surface-hydroxylated (0001) α-Al2O3 (areal density of bridging OH = 15.3 nm⁻²), surface Al atom (bonded to 5 O, and to O of the adsorbate; 0.9 Å below the adsorbate-free surface's top heavy atom) beside the adsorbed product of the step OH* + MeSO3H → O3SMe* + H2O, coverage 0.73 × 10¹⁴ cm⁻² | PBEsol ΔSCF on r2SCAN+rVV10 geometries (remark: its lab check passed, but had no case like this; its calibration, in a metal, may not carry over; the product may have lower forms) | Al 2p3/2 BE (vs. E_vac of the adsorbate-free surface, one-point calibration to experiment) 77.58 eV